{"formula": "Pb2InTe2Br", "sg": "P2_1/m, no. 11", "case": "(1 0 0) surface plane", "xc": "r2SCAN+rVV10", "surface energy σ [J/m²]": 0.22}
{"formula": "ZnBe2O3", "sg": "Cmc2_1, no. 36", "case": "(3 1 0) surface plane", "xc": "r2SCAN meta-GGA", "surface energy σ [J/m²]": 1.37}
{"formula": "Ti3Os5Ge2", "sg": "I4/m, no. 87", "case": "(1 0 1) surface plane", "xc": "r2SCAN meta-GGA", "surface energy σ [J/m²]": 2.81}
{"formula": "Sc2CuSi2", "sg": "P4/mbm, no. 127", "case": "(3 0 1) surface plane", "xc": "r2SCAN meta-GGA", "surface energy σ [J/m²]": 1.53}
{"formula": "Co2ScO2(BO3)", "sg": "Pbam, no. 55", "case": "(0 0 1) surface plane", "xc": "r2SCAN meta-GGA", "surface energy σ [J/m²]": 1.12}
{"formula": "Li2Ni2Ga2Al", "sg": "R-3m", "case": "(0001) surface, no spin", "xc": "r2SCAN meta-GGA", "surface energy σ [J/m²]": 0.73}
{"formula": "DyIn3O6", "sg": "I212121", "case": "(111) surface", "xc": "r2SCAN meta-GGA", "surface energy σ [J/m²]": 1.02}
{"formula": "Sc2Ta2W3Re2", "sg": "P-3m1, no. 164", "case": "(10-12) surface plane", "xc": "r2SCAN+rVV10", "surface energy σ [J/m²]": 2.69}
{"formula": "RbGd2H2S2", "sg": "R-3m, no. 166", "case": "(0001) surface plane", "xc": "r2SCAN meta-GGA", "surface energy σ [J/m²]": 0.50}
{"formula": "tellurium(IV) oxide (TeO2)", "sg": "P2_12_12_1, no. 19", "case": "(1 0 1) surface plane", "xc": "r2SCAN+rVV10", "surface energy σ [J/m²]": 0.66}
{"formula": "Ta2W2Co2PbSn", "sg": "Cmcm", "case": "(010) surface", "xc": "r2SCAN meta-GGA", "surface energy σ [J/m²]": 0.12}
{"formula": "Ni2Pd3", "sg": "C2/c, no. 15", "case": "(1 3 -1) surface plane", "xc": "r2SCAN meta-GGA", "surface energy σ [J/m²]": 1.72}
{"formula": "Bi3GeVMoO12", "sg": "Fdd2, no. 43", "case": "(0 0 1) surface plane", "xc": "r2SCAN meta-GGA", "surface energy σ [J/m²]": 0.43}
{"formula": "Sr9Lu3ScGa2O18", "sg": "P-3c1, no. 165", "case": "(01-11) surface plane", "xc": "r2SCAN meta-GGA", "surface energy σ [J/m²]": 1.23}
{"formula": "Sr2LaMoO5N", "sg": "Cmc2_1, no. 36", "case": "(1 1 0) surface plane", "xc": "r2SCAN meta-GGA", "surface energy σ [J/m²]": 0.55}
{"formula": "Cd2GeTe4", "sg": "P-42m, no. 111", "case": "(1 0 1) surface plane", "xc": "r2SCAN+rVV10", "surface energy σ [J/m²]": 0.47}
{"formula": "K16Hg5Te8", "sg": "P4/mmm, no. 123", "case": "(0 0 1) surface plane", "xc": "r2SCAN meta-GGA", "surface energy σ [J/m²]": 0.25}
{"formula": "GaRhO3", "sg": "P6_3/mmc, no. 194", "case": "(0001) surface plane", "xc": "r2SCAN meta-GGA", "remark": "may be polar", "surface energy σ [J/m²]": 1.41}
{"formula": "Zr6ZnSb2", "sg": "P-62m", "case": "(10-11) surface", "xc": "r2SCAN meta-GGA", "surface energy σ [J/m²]": 1.79}
{"formula": "cobalt dinitride (CoN2)", "sg": "Pnnm, no. 58", "case": "(0 0 1) surface plane", "xc": "r2SCAN meta-GGA", "surface energy σ [J/m²]": 1.49}
{"formula": "CoNi3Si4", "sg": "P21/m", "case": "(011) surface, no spin", "xc": "r2SCAN meta-GGA", "surface energy σ [J/m²]": 2.06}
{"formula": "Sc4NbGe3", "sg": "I4/mcm, no. 140", "case": "(3 0 1) surface plane", "xc": "DFT-LDA", "surface energy σ [J/m²]": 1.80}
{"formula": "NdNb3O9", "sg": "Pna2_1, no. 33", "case": "(0 1 0) surface plane", "xc": "r2SCAN meta-GGA", "surface energy σ [J/m²]": 0.94}
{"formula": "ZnReSiO2N2", "sg": "P-4m2, no. 115", "case": "(2 1 1) surface plane", "xc": "r2SCAN meta-GGA", "remark": "may be polar", "surface energy σ [J/m²]": 1.61}
{"formula": "Na2Ag3MgTe4", "sg": "P-3m1, no. 164", "case": "(01-11) surface plane", "xc": "r2SCAN meta-GGA", "surface energy σ [J/m²]": 0.26}
{"formula": "Pd2AuHg", "sg": "P4/mmm", "case": "(211) surface", "xc": "r2SCAN meta-GGA", "surface energy σ [J/m²]": 1.20}
{"formula": "In2GaN3", "sg": "Cmc2_1, no. 36", "case": "(1 1 0) surface plane", "xc": "r2SCAN meta-GGA", "surface energy σ [J/m²]": 1.63}
{"formula": "La2Al4O9", "sg": "Pbam, no. 55", "case": "(2 0 1) surface plane", "xc": "r2SCAN meta-GGA", "surface energy σ [J/m²]": 1.17}
{"formula": "NaSbTe2", "sg": "P-3m1, no. 164", "case": "(20-21) surface plane", "xc": "r2SCAN+rVV10", "surface energy σ [J/m²]": 0.37}
{"formula": "Ca2NiCu2", "sg": "Cmcm", "case": "(010) surface, no spin", "xc": "r2SCAN meta-GGA", "surface energy σ [J/m²]": 0.51}
{"formula": "W5O12F6", "sg": "P1", "case": "(001) surface", "xc": "r2SCAN+rVV10", "remark": "may be polar", "surface energy σ [J/m²]": 0.54}
{"formula": "LaAg3Sb2S6", "sg": "R3, no. 146", "case": "(10-11) surface plane", "xc": "r2SCAN+rVV10", "surface energy σ [J/m²]": 0.38}